Simulation summary

[r²SCAN] Zr2TaRu5Si2 [P4/mbm, no. 127], dilute substitutional B impurity at the Si site (B_{Si}): ΔH_sol at saturation = 0.06 eV, relaxation volume ΔV_rel = -7.7 Å³ per solute atom
[r²SCAN with HSE06 band edges] Cu3PS4 [Pmn2_1, no. 31], substitutional Li impurity at the Cu site (Li_{Cu}), site 2a at 0 0.15 0 (remark: further charges may be stable): E(0/2-) - E_VBM = 2.02 eV, E_CBM - E(0/2-) = 0.22 eV
[r²SCAN+rVV10 with HSE06 band edges] La3CuSnSe7 [P6_3, no. 173], Sn on the La site (Sn_{La}), in the growth that favours it most: defect formation energy with EF halfway between the VBM and CBM = 0.53 eV
[r²SCAN] MnFe6Ga6 [Immm, no. 71], dilute Pt solute (remark: it replaces Fe): ΔH_sol at saturation = 0.98 eV, relaxation volume ΔV_rel = 8.5 Å³ per solute atom, solute magnetic moment = 0.2 Bohr magnetons